Q: What does PBEsol on r2SCAN geometries give for Ni hopping between interstitial positions in hexagonal Pd2Si [P-62m] (remark: not checked against measurements; the whole cell distorts, so it may depend on the cell's size)?
A: The barrier to migration parallel to the (001) plane is 1.92 eV, the migration barrier in all three dimensions is 2.94 eV and the transition-state solution energy of Ni, highest saddle, vs. elemental bulk Ni is 2.50 eV.

Q: What does DFT-PBEsol give for V_Ni-mediated Cr_Ni diffusion in Ni (path: the lowest for long-range travel)?
A: The migration barrier Em is 1.15 eV.

Task: estimate the RPBE on r2SCAN geometries result for In hopping between interstitial positions in orthorhombic Ni2Si [Pnma] (axes b < a < c) (remark: not checked against measurements).
Answer: diffusion barrier along [010] 1.58 eV, migration barrier in all three dimensions 1.75 eV and transition-state solution energy of In, highest saddle, vs. elemental bulk In 6.31 eV

Task: estimate the DFT-r2SCAN result for Fe hopping between interstitial positions in tetragonal Si2W [I4/mmm] (remark: not checked against measurements; a lower path may be missing).
Answer: diffusion barrier along [001] 3.21 eV and migration barrier in all three dimensions 3.29 eV